DFT results

When cyclopentadiene on the Mo(111) surface is calculated with rev-vdW-DF2, the closest C(ads)–Mo(surf) contact is 2.23 Å and the longest C–C bond in the adsorbed species is 1.54 Å.